Simulation summary

compound; symmetry; theory; remark; net magnetic moment μ [μ_B/atom]
Fe2CuNa3O6; C2/m, monoclinic; r2SCAN+U; -; 0.00
ZrTe5; Cmcm, orthorhombic; r2SCAN+D4; -; 0.00
ZrFeH3; Cmcm; r2SCAN meta-GGA; -; 0.00
AlLiSi2N4; Pc, monoclinic; HSE06 hybrid DFT; -; 0.00
Fe2CoO2F4; P4_2/mnm, tetragonal; r2SCAN+U; -; 0.00
Ta2NaSe6; C2/m, monoclinic; r2SCAN meta-GGA; -; 0.00
Ti4N5; Cmcm, orthorhombic; r2SCAN meta-GGA; -; 0.00
LiEuAs; P63/mmc; DFT (PBE); -; 2.33
Ni2Sr3O6; C2/m, monoclinic; r2SCAN+U; the magnetic order is undecided; 0.18
TlMgCl3; Pnma; r2SCAN meta-GGA; -; 0.00
Mn2CoGe2; Amm2; r2SCAN meta-GGA; -; 1.55
Ti2MoAl; F-43m; DFT (PBE); -; 0.00
(C4H8O2)(C2Cl2); C2/m, monoclinic; r2SCAN+D4; -; 0.00
ThTiO4; P2/c; r2SCAN meta-GGA; -; 0.00
SnAl2Te4; P4/n, tetragonal; r2SCAN+rVV10; -; 0.00
ordered Cs0.5Rb0.5Au; C2/c, monoclinic; r2SCAN meta-GGA; -; 0.00
VAlBeO4; C2/m, monoclinic; DFT (PBE); -; 0.00
FeSc2B2; P4/nmm, tetragonal; r2SCAN meta-GGA; the magnetic order is undecided; 0.21
LiScFe2Ge2; Pmn21; r2SCAN meta-GGA; -; 0.00
In6Pt2Ni; I4/mmm, tetragonal; r2SCAN meta-GGA; -; 0.00
Ni2Mg5LiO8; P4/mmm, tetragonal; r2SCAN meta-GGA; -; 0.00
TiAg2Cs2Te4; P4_2/mcm, tetragonal; DFT (PBE); -; 0.00
Sc6Be16Ge7; Fm-3m; r2SCAN meta-GGA; -; 0.00
Bi4Pb5Pd; I-4, tetragonal; r2SCAN meta-GGA; -; 0.00